half-Heusler IrTiAs (110) surface, thickness t = 4.2 Å; HISS+SOC; computed band gap 0.47 eV
Sc$_4$Y [I4/mmm, no. 139]; HISS; computed band gap 0.00 eV